compound, symmetry, system, theory, result
triclinic CuWO4, P-1, element: O, r²SCAN+U, energy to create one oxygen vacancy on a crystal facet 2.78 eV
MgSn(CO3)2, R-3, -, HSE06, E_f -1.69 eV/atom
Ta4FeSi (tantalum iron silicide), P4/mcc, (201) face, r2SCAN, E_vac − EF 4.07 eV
NaSr3Fe8As8 (sodium strontium iron arsenide), C2/m, (221) face, r2SCAN, γ_surf 0.65 J m-2
HgZnSn2P4 (mercury zinc tin phosphide), I-4, -, r²SCAN+rVV10, cell volume per atom 23.7 Å3/atom
SrAl2Si3S10, P4/mcc, -, r2SCAN, cell volume per atom 25.8 Å3/atom
CsMg2RhSb3O11(OH), P-1, -, r2SCAN, calculated energy band gap 1.70 eV
Ti3Cr2Si3 (titanium chromium silicide), C2/m, -, r2SCAN, cell volume per atom 14.0 Å3/atom